- Nb2CN in P-6m2: OFR2 electronic density of states near the Fermi level (within about 0.4 eV) 0.509 states/eV per atom
- Ir4Ni5 in I4/mmm: r²SCAN lattice constant a 7.805 Å, unit cell dimension c 3.621 Å
- ScHfRhCo in F-43m, (110) surface, thickness t = 11.2 Å: r²SCAN electronic density of states near the Fermi level (within about 0.2 eV) 0.505 states/eV per atom, spin polarization ratio near the Fermi energy 5.01 %, highest spin moment of any atom 1.405 μ_B
- Zr2AuAg in P4/mmm: PBEsol electronic density of states near the Fermi level (within about 0.4 eV) 0.995 states/eV per atom
- Mg2CuInS4 in I-42m, Ag dopant on a Cu site (Ag_Cu), 1 out of 4: HISS calculated width of the largest electronic gap close to EF 3.002 eV, calculated E_LUMO − E_HOMO 3.002 eV
- Ti2Pt2In, (100) slab, about 7 Å thick, orientation given in the ordered crystal's axes, with gold in place of the outermost platinum: r²SCAN calculated Eg 0.0 eV
- SrFeO6I in P312: HSE06 (remark: not the ground state) lattice constant a 5.192 Å, unit cell dimension c 5.361 Å, mass per unit volume 4.860 g/cm3, mean NN distance 1.963 Å, smallest interatomic separation 1.873 Å
- Ti2RuZn in P4/mmm, neutral antisite Ti on the Ru sublattice (Ti_Ru), 32-atom cell, μi = μi(pure element): r²SCAN formation energy E_f 2.0 eV
- TiPt8 in I4/mmm: optB86b-vdW electronic density of states near the Fermi level (within about 0.4 eV) 0.843 states/eV per atom
- NbWMo2 in F-43m, Zr substituting for W, 1 in 8: PBEsol substitutional energy 0.3 eV
- Sc2Fe3Ir in R-3m, neutral antisite Fe on the Sc sublattice (Fe_Sc), periodic cell with 24 atoms: HISS electronic density of states near the Fermi level (within about 0.4 eV) 0.275 states/eV per atom, spin polarization ratio near the Fermi energy -0.62 %, M_tot per cell 33.66 μ_B, highest spin moment of any atom 3.411 μ_B
- In4Ga2Te3Se3 in P3m1, neutral Se vacancy (site 3 of 3), 36-atom cell, from the pure elements: HSE06+D3(BJ) (remark: doubtful: it includes the strain energy of another functional's geometry) formation energy E_f 3.1 eV
- TiNiCuAl in F-43m, (110) surface, thickness t = 6.2 Å: EAM (force field) γ_surf 1.4 J/m²
- GaF3 in R-3c: r²SCAN lattice constant a 4.936 Å, unit cell dimension c 13.10 Å [experiment: a = 5, c = 12.97 Å (VF3 type)]
- MgV2HfO6 in R3, neutral O monovacancy (v_O) (site 1 of 2), periodic cell with 40 atoms: HSE06 (remark: doubtful) calculated width of the largest electronic gap close to EF 1.017 eV
- Y5Si3 in Fmmm: r²SCAN electronic density of states near the Fermi level (within about 0.4 eV) 1.003 states/eV per atom
- SrMgSn in Pnma, (001) surface, 13.1 Å film: PBEsol (remark: doubtful: the gap is so narrow that the bands may be crossed or inverted) calculated Eg 0.1 eV
- ThRuSi3 in I4mm, neutral Si monovacancy (V_Si) (5-fold site), 25-atom cell, μi = μi(pure element): PBEsol formation energy E_f 2.1 eV
- PdNb2Se6 in C2/m, Sb substituting for Se (site 2 of 3), 1 in 30: rev-vdW-DF2 (remark: doubtful: it includes the strain energy of another functional's geometry) substitutional energy 1.5 eV
- ScTiNi5Pd in P4/mmm: r²SCAN electronic density of states near the Fermi level (within about 0.4 eV) 0.745 states/eV per atom, E_mix (ref. ScTiPd6 and ScTiNi6, both P4/mmm) 44.95 meV atom⁻¹
- Ti2Nb2Mo2CoCu in P-4m2: HSE06 magnetic moment 0.2 μ_B/atom
- SrAu2SnS4 in I222: r²SCAN electron band mass 0.42 m0
- Cu2B2S3Se in C2, Pd dopant on a Cu site (Pd_Cu), 1 out of 8: r²SCAN substitutional energy 0.9 eV
- 4Hb-TaSe2 in P63/mmc, In substituting for Ta (site 1 of 2), 1 in 16: LDA (remark: doubtful: the cells may differ in a second way, such as a distortion that only some of them made, so their differences needn't come from the stated change) electronic density of states near the Fermi level (within about 0.4 eV) 0.532 states/eV per atom
- CuFeSb in R3m, (11-20) surface, 8.1 Å film: r²SCAN γ_surf 1.0 J/m²
- Cr5Fe3 in Cmmm: r2SCAN+rVV10 (remark: doubtful: the run may have ended in a false, metastable or unconverged electronic or spin state) formation energy from the elements 0.2 eV/atom
- Ru2IrCuAl2 in P4/mmm, (101) surface, 8.4 Å film: BEEF-vdW WF 4.5 eV
- Fe3Ir, (100) slab, ~8 Å thick ({0001} of the parent hexagonal lattice): r²SCAN electronic density of states near the Fermi level (within about 0.2 eV) 1.225 states/eV per atom, spin polarization ratio near the Fermi energy -41.36 %, highest spin moment of any atom 2.967 μ_B
- LuVO3 in Pnma, (100) surface, 5.5 Å film: r²SCAN ionization energy 3.8 eV
- D019 Ni3In: HSEsol electronic density of states near the Fermi level (within about 0.4 eV) 0.371 states/eV per atom, spin polarization ratio near the Fermi energy -33.89 %, highest spin moment of any atom 0.666 μ_B
- Ca6Au5Cu in C2/m, neutral antisite Cu on the Ca sublattice (Cu_Ca) (next to 6 Au and 2 Cu), periodic cell with 36 atoms: r²SCAN average outward breathing displacement of the defect's nearest neighbours -0.407 Å, maximum displacement of a host atom from its unrelaxed position 0.946 Å
- MgIn3Ga2O8 in Imm2: r²SCAN calculated Eg 0.0 eV